[GGA-PBE] Pt2HgSe3 (P-3m1): density of states N(E) averaged over approximately E_F ± 0.4 eV = 0.198 states/eV per atom
[TPSS] RuIrO4 (P-421m), neutral Ru-on-Ir antisite, 24-atom cell: density of states N(E) averaged over approximately E_F ± 0.4 eV = 0.497 states/eV per atom
[GGA-PBEsol] NbWSi4 (I41/amd, #141): density of states N(E) averaged over approximately E_F ± 0.4 eV = 0.270 states/eV per atom
[DFT-LDA] WSiGe (Cmmm, #65), Sn_Ge, x_Sn = 12.5%: density of states N(E) averaged over approximately E_F ± 0.4 eV = 0.204 states/eV per atom
[AM05] fcc calcium: density of states N(E) averaged over approximately E_F ± 0.4 eV = 1.168 states/eV per atom, free-carrier plasma energy averaged over all directions = 4.205 eV, mean ρ_0 × λ over crystal directions = 12.13 10⁻¹⁶ Ω m²
[LAK] B1 tantalum carbide: density of states N(E) averaged over approximately E_F ± 0.4 eV = 0.275 states/eV per atom
[r2SCAN+D3(BJ)] NbMoS4 (P-6m2, #187), (0001) biaxial strain, ε_∥ = -1.2%: density of states N(E) averaged over approximately E_F ± 0.4 eV = 0.348 states/eV per atom
[r²SCAN] Hf3O (R-3c, #167), F_O, 1 out of 8: density of states N(E) averaged over approximately E_F ± 0.4 eV = 0.419 states/eV per atom
[GGA-PBE] Sn2SiGe3 (P3m1): density of states N(E) averaged over approximately E_F ± 0.4 eV = 0.064 states/eV per atom
[DFT-LDA] Mn2CaPAs (P3m1, #156), Cd_Ca, 1 out of 6: density of states N(E) averaged over approximately E_F ± 0.4 eV = 0.839 states/eV per atom, degree of spin polarisation around E_F = -1.56 %, net magnetic moment of the simulation cell (spin only) = 16.01 μB, largest atomic spin magnetic moment = 1.537 μB
[GGA-PBEsol] TaTiGeSi3 (C2, #5): density of states N(E) averaged over approximately E_F ± 0.4 eV = 0.284 states/eV per atom
[r²SCAN] Co2Fe5 (Fmmm, #69), Zn_Co, x_Zn = 12.5%: density of states N(E) averaged over approximately E_F ± 0.4 eV = 0.551 states/eV per atom, degree of spin polarisation around E_F = -50.86 %, net magnetic moment of the simulation cell (spin only) = 66.33 μB, largest atomic spin magnetic moment = 2.880 μB